Calculated properties

Task: estimate the G0W0@ωB97X-D3(BJ)//ωB97X-D3(BJ) result for gaseous SnMe(OMe)3 (name: trimethoxo(methyl)tin) (remark: not checked against measurements).
Answer: EB of occupied level 2 (numbered from the HOMO, degenerate levels grouped) 10.9 eV, EB of occupied level 3 (numbered from the HOMO, degenerate levels grouped) 11.7 eV, EB of occupied level 4 (numbered from the HOMO, degenerate levels grouped) 12.5 eV, EB of occupied level 5 (numbered from the HOMO, degenerate levels grouped) 14.7 eV, EB of occupied level 6 (numbered from the HOMO, degenerate levels grouped) 15.0 eV and EB of occupied level 7 (numbered from the HOMO, degenerate levels grouped) 15.4 eV

Task: estimate the G0W0@ωB97X-D3(BJ)//ωB97X-D3(BJ) result for gaseous In(O)H (name: hydridooxoindium) (remark: not checked against measurements).
Answer: EB of occupied level 2 (numbered from the HOMO, degenerate levels grouped) 10.7 eV, EB of occupied level 3 (numbered from the HOMO, degenerate levels grouped) 14.4 eV, EB of occupied level 4 (numbered from the HOMO, degenerate levels grouped) 23.6 eV, EB of occupied level 5 (numbered from the HOMO, degenerate levels grouped) 25.6 eV and EB of occupied level 6 (numbered from the HOMO, degenerate levels grouped) 27.6 eV